{"formula": "Fe13Si3", "sg": "Pm-3m", "xc": "r²SCAN", "max. atomic moment [Bohr magnetons]": 2.85, "μ0M [T]": 2.00, "absolute DOS spin polarization at EF [%]": 51, "energy change from FM to the most stable non-FM ordering [meV per magnetic atom]": 95}